{"formula": "the gas-phase reaction [ZnMeCl]2 → 2 ZnMeCl", "xc": "ωB97M-V//PBE0-D3(BJ)", "remark": "not checked against measurements", "Gibbs energy change on reaction at 298 K and 1 bar [kJ mol⁻¹]": 27, "Gibbs energy change on reaction at 500 K and 1 bar [kJ mol⁻¹]": -3, "Gibbs energy change on reaction at 700 K and 1 bar [kJ mol⁻¹]": -32}
{"formula": "gas-phase reaction Ru(CO)4(thf) → Ru(CO)4 + THF", "case": "thf: tetrahydrofuran", "xc": "ωB97M-V//PBE0-D3(BJ)", "remark": "this method missed its lab check", "Gibbs energy change on reaction at 298 K and 1 bar [kJ mol⁻¹]": 12}